Calculations on Cu1 Rb1 S1 Se2 Ti1 (space group Cmcm) with r2SCAN yield a shortest Cu–S bond length of 2.27 Å, a shortest Cu–Se bond length of 2.36 Å, a shortest Ti–S bond length of 2.56 Å and a shortest Rb–S bond length of 3.38 Å.
With r2SCAN, we obtain for La2Ir3Ge5 (space group Ibam) a shortest Ir–Ge bond length of 2.44 Å and a shortest La–Ge bond length of 3.05 Å.
Calculations on Mn1 O4 Sn1 (space group I41md) with r²SCAN+U yield a shortest Mn–O bond length of 1.87 Å and a shortest Sn–O bond length of 2.01 Å.
Calculations on Ca1 Ga2 Mg2 (space group I4/mmm) with r2SCAN yield a minimum Ga–Ga interatomic distance of 2.44 Å, a shortest Mg–Ga bond length of 2.79 Å and a shortest Ca–Ga bond length of 3.31 Å.